Simulation summary

At the PBEsol on HSE06 geometries level, C on N's site next to N on O's site in Si2N2O (Cmc21) (charge -1, spin 1/2, about C1 symmetry, nucleus: N with 3 Si at 1.72 to 1.73 Å, 2.87 Å from the atom with the most spin) shows an isotropic ¹⁴N hyperfine coupling a of 5.04 MHz, an axial ¹⁴N hyperfine coupling b (A∥ = a + 2b) of 1.15 MHz, a quadrupole coupling eQVzz/h of ¹⁴N of -2.07 MHz and a net spin on the atom (in its Voronoi cell) of 0.022 electrons.

At the r2SCAN level, Sn at the symmetric [1-100] tilt grain boundary with (11-23) boundary plane in hcp Ru (solute swapped for a Ru atom 2.6 Å from the plane of the boundary, one per 0.83 nm² of boundary area) (remark: this method missed its lab check) shows a segregation energy from a substitutional site in bulk Ru (negative if bound) of -0.27 eV.